First-principles data

DD-PBE0 on HSE06 geometries gives H_i-V_O in theta-aluminum(III) oxide (No. 12) (charge 0, spin 1/2, on the O site with 3 Al at a mean 1.79 Å, about Cs symmetry, nucleus: O with 3 Al at 1.76 to 1.86 Å, 1.76 Å from the atom with the most spin, mean of 2 alike) (remark: this charge is never the stable one) a ¹⁷O A_iso of -47.9 MHz, an axial component of the ¹⁷O hyperfine tensor, (A∥ − A_iso)/2 of -5.37 MHz, an oxygen-17 quadrupole coupling constant (QCC) of 2.71 MHz and a site spin magnetisation (Voronoi-cell integration) of 0.040 electrons. DD-PBE0 on HSE06 geometries gives the point defect Re_Si in alpha-quartz silicon(IV) oxide (No. 154) (charge 0, spin 1/2, about C2 symmetry, nucleus: O with 1 Si at 1.63 Å and 1 Re at 1.86 Å, 1.86 Å from the atom with the most spin, mean of 2 alike) a ¹⁷O A_iso of -0.72 MHz, an axial component of the ¹⁷O hyperfine tensor, (A∥ − A_iso)/2 of -8.94 MHz, an oxygen-17 quadrupole coupling constant (QCC) of -3.95 MHz and a site spin magnetisation (Voronoi-cell integration) of 0.051 electrons. hybrid DFT (HSE06) gives Si on Y's site next to Zr on Y's site in cubic Y2O3 (Ia-3) (charge +1, spin 1/2, on the Y site with 6 O at a mean 2.28 Å and the Y site with 6 O at a mean 2.28 Å, about C1 symmetry, nucleus: O with 3 Y at 2.25 to 2.28 Å and 1 Zr at 2.27 Å, 2.27 Å from the atom with the most spin) (remark: this charge is never the stable one) a ¹⁷O A_iso of -12.5 MHz, an axial component of the ¹⁷O hyperfine tensor, (A∥ − A_iso)/2 of -4.43 MHz, an oxygen-17 quadrupole coupling constant (QCC) of -1.26 MHz, an asymmetry parameter of the electric-field-gradient (EFG) tensor of 0.64, a site spin magnetisation (Voronoi-cell integration) of 0.069 electrons and a PAW-sphere s spin population of the atom of 0.001 electrons. r2SCAN on HSE06 geometries gives the point defect Pd_Zr in monoclinic zirconium(IV) oxide (No. 14) (charge -3, spin 1/2, about C1 symmetry, nucleus: O with 2 Zr at 1.96 to 2.05 Å and 1 Pd at 2.16 Å, 2.16 Å from the atom with the most spin) (remark: in a test radical the isotropic part was over 25% off the all-electron value) a ¹⁷O A_iso of -55.8 MHz and an axial component of the ¹⁷O hyperfine tensor, (A∥ − A_iso)/2 of -8.12 MHz. r2SCAN on HSE06 geometries predicts that V_Mg-N_O in periclase (magnesium monoxide) (charge +1, spin 1, about Cs symmetry, nucleus: O with 6 Mg at 2.07 to 2.15 Å, 3.95 Å from the atom with the most spin, mean of 2 alike) (remark: in a test radical the isotropic part was over 25% off the all-electron value) has a ¹⁷O A_iso of -0.75 MHz and an axial component of the ¹⁷O hyperfine tensor, (A∥ − A_iso)/2 of -0.46 MHz. hybrid DFT (HSE06) gives Y on Ti's site next to Y on Ti's site in anatase TiO2 (I41/amd) (charge -1, spin 1/2, about C1 symmetry, nucleus: O with 3 Ti at 1.93 to 1.97 Å, 2.76 Å from the atom with the most spin, mean of 2 alike) a ¹⁷O A_iso of -5.80 MHz, an axial component of the ¹⁷O hyperfine tensor, (A∥ − A_iso)/2 of -3.86 MHz, an oxygen-17 quadrupole coupling constant (QCC) of -1.19 MHz, an asymmetry parameter of the electric-field-gradient (EFG) tensor of 0.60, a site spin magnetisation (Voronoi-cell integration) of 0.021 electrons and a PAW-sphere s spin population of the atom of 0.001 electrons. DD-PBE0 on HSE06 geometries predicts that Cu_i-In_Hf in monoclinic hafnium(IV) oxide (charge -1, spin 1/2, about C1 symmetry, nucleus: O with 4 Hf at 2.12 to 2.30 Å, 2.89 Å from the atom with the most spin) (remark: this charge is never the stable one) has a ¹⁷O A_iso of -14.8 MHz, an axial component of the ¹⁷O hyperfine tensor, (A∥ − A_iso)/2 of -7.47 MHz, an oxygen-17 quadrupole coupling constant (QCC) of -0.46 MHz and a site spin magnetisation (Voronoi-cell integration) of 0.067 electrons. hybrid DFT (HSE06) gives the point defect Ir_Ti in antiferrodistortive strontium titanium trioxide (charge +2, spin 3/2, about C1 symmetry, nucleus: O with 2 Ti at 1.91 to 2.01 Å and 2 Sr at 2.70 to 2.72 Å, 4.31 Å from the atom with the most spin, mean of 6 alike) (remark: some of the distortion may be the host's own) a ¹⁷O A_iso of -0.33 MHz, an axial component of the ¹⁷O hyperfine tensor, (A∥ − A_iso)/2 of -0.52 MHz, an oxygen-17 quadrupole coupling constant (QCC) of -1.01 MHz, an asymmetry parameter of the electric-field-gradient (EFG) tensor of 0.30, a site spin magnetisation (Voronoi-cell integration) of 0.007 electrons and an integrated p spin density inside the atomic PAW sphere of 0.006 electrons.